At the LDA level, Mo (110) (4.4 Å film) shows a density of states N(E) averaged over approximately E$_F$ ± 0.2 eV of 1.052 states/eV per atom. According to LDA, Cu$_2$ScN$_2$I in P$\bar{6}$m2, No. 187 (remark: doubtful: it includes the strain energy of another functional's geometry) has a formation energy from the elements of -0.5 eV atom⁻¹.